DFT results

FeF2 (space group P42/mnm) (on the lattice of CoF2) was studied in PBEsol+U, where its magnetization M equals 1.33 μB/atom. Experimentally, FeF2 (amorphous) has a saturation moment per atom of 1.3 μB (film, approximate; saturated at high field, below 21 K, magnetization).

GdLuO3 (space group P3m1, trigonal) (same cell size and shape as LaGdO3) was studied in HSE03, where its magnetization M equals 1.40 μB/atom.

Within PW91, double perovskite La2LiO6Ru is found to have a magnetization M of 0.30 μB/atom.

Fe3GaMn3Si (space group R3m, rhombohedral) (under uniaxial strain of +1.5% in the [0001] direction) was studied in LAK, where its magnetization M equals 1.87 μB/atom.